Calculated properties

* TiSnPt2Se8 (C2/m), neutral Pt(Se) (site 3 of 4), 24-atom cell: hybrid DFT (HSE06) density of states within about 0.4 eV of the Fermi level 0.190 states/eV per atom
* SrNi4P2 (001) (P42/mnm), 7.0 Å film: hybrid DFT (HSE06) (remark: doubtful: it includes the strain energy of another functional's geometry) surface energy 1.39 J/m2
* chalcopyrite MgGeAs2, W(Mg), 1 in 10: DFT (PBEsol) (remark: doubtful) computed widest gap near the Fermi level 0.305 eV
* Sc3RhIn3Sn2 (P-62m): PET-OMAD-S (machine-learned potential) bulk modulus 79 GPa
* ordered LiAl0.5Ga0.5Te2 (Pc): PET-OMat-S (machine-learned potential) formation energy -0.68 eV/atom
* Ta4SnC2As (11-20) (P-6m2), 8.1 Å film: hybrid DFT (HSE06) computed band gap 0.00 eV
* Nb2Mo16C9 (C2), middle pair: hybrid DFT (HSE06) (remark: doubtful: it includes the strain energy of another functional's geometry) interaction energy of the pair (negative for attraction) -0.026 eV
* Y10Sn3As3 (P-62m), neutral O interstitial, 32-atom cell, from the pure elements: hybrid DFT (HSE06) (remark: doubtful: it includes the strain energy of another functional's geometry) formation energy -5.43 eV